## MoRu2Al (space group P4/mmm), (110) surface, 4.2 Å film
DFT-r2SCAN results
mean distance to the closest neighbouring atom: 2.551 Å
geometric slab thickness excluding atomic radii: 2.244 Å
smallest interatomic separation: 2.521 Å

## In2AlNP2 (space group Imm2), (010) surface, 5.9 Å film
DFT-r2SCAN results
mean distance to the closest neighbouring atom: 2.248 Å
geometric slab thickness excluding atomic radii: 4.634 Å
smallest interatomic separation: 1.951 Å

## rhombohedral KLaSSe (space group R3m), (112̄0) facet, film 6.5 angstroms in thickness
DFT-HSE06 results
mean distance to the closest neighbouring atom: 2.920 Å
geometric slab thickness excluding atomic radii: 4.502 Å
smallest interatomic separation: 2.713 Å

## monoclinic Si₄TiW (space group C2/m), (100) facet, film 13.6 angstroms in thickness
DFT-r2SCAN results
mean distance to the closest neighbouring atom: 2.499 Å
geometric slab thickness excluding atomic radii: 12.27 Å
smallest interatomic separation: 2.367 Å